HSE06-D3(BJ)//r2SCAN+rVV10 gives the reaction Mg-O-H* + SiMe3(NMe2) → Mg-O-SiMe3* + HNMe2 (next cycle's ligand exchange; following O-H* + MgCp2 → O-Mg(C5H5)* + CpH and then O-Mg(C5H5)* + H2O → O-Mg(OH)* + CpH; the grafted Mg is bonded to two O and one OH of the surface) on SiO2(101) (α-cristobalite, 4.9 single silanols/nm²) (in-plane supercell area of 1.63 nm²) (remark: not checked against measurements; the reference surface relaxed to a lower form; the starting fragment isn't quite the equation's) a ΔE_ads of the pre-reaction complex (negative when bound) of -1.06 eV.
HSE06-D3(BJ)//r2SCAN+rVV10 predicts that the reaction PCl3(g) → PCl2* + Cl* (dissociative adsorption) at the two atoms of one dimer (bare Ge and bare Ge) on otherwise hydrogen-terminated Ge(001) 2x1 surface (A = 2.56 nm² per surface cell) (remark: not checked against measurements) has an adsorption energy of the reactant before it reacts (negative values mean binding) of -1.06 eV and an E(product) − E(separated reactants) of -2.54 eV.
rev-vdW-DF2//r2SCAN+rVV10 predicts that the reaction MgCp2 → Mg(C5H5)* + C5H5* (dissociative adsorption) on bare monoclinic HfO2(-111) (1.31 nm² cell) (remark: not checked against measurements) has a ΔE_ads of the pre-reaction complex (negative when bound) of -0.90 eV, an E(product) − E(separated reactants) of -1.81 eV and a reaction energy referenced to the separated reactants, for the most favourable site found of -2.01 eV.
HSE06-D3(BJ)//r2SCAN+rVV10 predicts that the etch step (*N)2(*NH)SiH + H2O(g) → (*N)2(*NH)Si(OH) + H2(g) (H2O replacing H) on β-Si3N4(0001) with surface Si-H and NH densities of 6.0 and 6.0 nm⁻² (simulation cell of 1.50 nm²) (remark: not checked against measurements) has a ΔE_ads prior to reaction (< 0 when bound) of -0.38 eV, a net energy change from isolated reactants to isolated products of -0.94 eV, a ΔE on going from isolated reactants to isolated products at the preferred site among those tested of -1.06 eV, a reaction energy before product desorption (relative to isolated reactants) of -1.02 eV and an energy required to desorb the volatile reaction product of 0.08 eV.
RPBE//r2SCAN+rVV10 predicts that the reaction O-SnCl3* + H2O → O-SnCl2(OH)* + HCl (co-reactant's ligand exchange; following O-H* + SnCl4 → O-SnCl3* + HCl; the grafted Sn is bonded to one O and one OH of the surface) on hydroxylated rutile SnO2(110) with 4.7 terminal OH and 4.7 bridging OH per nm² (A = 1.29 nm² per surface cell) (remark: not checked against measurements; sensitive to the slab's thickness) has an adsorption energy of the reactant before it reacts (negative values mean binding) of -0.05 eV, an E(separated products) − E(separated reactants) of 0.46 eV, a best-site reaction energy including product desorption, from separated reactants to separated products (best of the sites found) of 0.34 eV, an energy of the adsorbed products relative to the separated reactants, before desorption of 0.49 eV and an energy needed to release the adsorbed product into the gas phase of -0.03 eV.
ωB97M-V//r2SCAN+rVV10 predicts that the reaction Ga(CH3)3(g) → Ga(CH3)2* + CH3* (dissociative adsorption; Ga(CH3)2 goes to the As atom and CH3 to the Ga atom) at two bonded surface atoms (bare Ga and bare As) on clean GaAs(110), strained by −3.0% in its plane (1.27 nm² cell) (remark: not checked against measurements) has an adsorption energy of the reactant before it reacts (negative values mean binding) of -0.94 eV and an E(product) − E(separated reactants) of -1.39 eV.
RPBE//r2SCAN+rVV10 predicts that the ligand transfer F* + TiCl4 → Cl* + TiFCl3, which hands Cl to a top Al atom (originally bonded to 6 F; already with 1 Cl in place of as many F) on six-coordinate site of α-AlF3(01-12) (surface area of 1.92 nm² per cell) (remark: not checked against measurements) has a ΔE_ads before reaction (negative if bound) of 0.06 eV.
rev-vdW-DF2//r2SCAN+rVV10 gives the reaction Si-H* + InMe3 → Si-InMe2* + CH4 (ligand exchange on a hydrogen-ended surface) on H-terminated Si(110) (one H per surface Si atom) (in-plane supercell area of 1.25 nm²) (remark: not checked against measurements) a ΔE_ads of the pre-reaction complex (negative when bound) of -0.45 eV, a net energy change from isolated reactants to isolated products of -1.20 eV, a reaction energy ΔE_r before product desorption, referenced to the separated reactants of -1.30 eV and an energy change on desorption of the product molecule (adsorbed → gas) of 0.09 eV.
HSE06-D3(BJ)//r2SCAN+rVV10 gives the ligand transfer Cl* + Htfac → tfac* + HCl (tfac = trifluoroacetylacetonate), which hands tfac to a top Cu atom (originally bonded to 3 Cl) on CuCl (110) (surface area of 1.60 nm² per cell) (remark: not checked against measurements; the whole slab distorted, so it may not be the real surface) a ΔE_ads before reaction (negative if bound) of -0.80 eV, an energy of reaction between the separated reactants and the separated products of 0.93 eV, a ΔE from separated reactants to adsorbed products, prior to desorption of 1.61 eV and a reaction energy from the separated reactants to the separated products, in the surface's lowest form found of 0.91 eV.
RPBE//r2SCAN+rVV10 gives the reaction Sb(CH3)3(g) → Sb(CH3)2* + CH3* (dissociative adsorption) at two atoms of one trimer (bare As and bare As) on InAs (111)B (clean, 2x2 reconstruction) (A = 1.92 nm² per surface cell) (remark: not checked against measurements) an adsorption energy of the reactant before it reacts (negative values mean binding) of 0.25 eV and a reaction energy for the lowest-energy site found, from separated reactants to product of 0.28 eV.
r2SCAN+rVV10 predicts that the reaction O-H* + ZnEt2 → O-ZnEt* + C2H6 (first ligand exchange) on chlorinated α-Al2O3(0001), with 5.1 terminal Cl and 5.1 bridging OH per nm² (1.37 nm² cell) (remark: not checked against measurements) has an adsorption energy of the reactant before it reacts (negative values mean binding) of -0.39 eV, an E(separated products) − E(separated reactants) of -1.45 eV, a best-site reaction energy including product desorption, from separated reactants to separated products (best of the sites found) of -1.80 eV, an energy of the adsorbed products relative to the separated reactants, before desorption of -1.63 eV and an energy needed to release the adsorbed product into the gas phase of 0.18 eV.